Calculated properties

| Crystal | Symmetry | Functional | Volume [Å³ per atom] |
|---|---|---|---|
| AgRhBaGe | P4/nmm | DFT-r2SCAN | 24.8 |
| Tl₂GeO₃ | Cmc2₁ | r²SCAN+rVV10 | 17.8 |
| AuCsBr₆ | P-1 | r²SCAN+rVV10 | 33.8 |
| GaTi4N2S | P-6m2 | DFT-r2SCAN | 12.5 |
| Ga₂Cu₂Ca₃ | Pbcm | DFT-r2SCAN | 22.0 |
| BiFeSc₄ | C2/c | DFT-r2SCAN | 22.8 |
| CrPdTe₆ | P-1 | r²SCAN+rVV10 | 27.0 |
| Cs2BeS2 | P21/c | r²SCAN+rVV10 | 32.0 |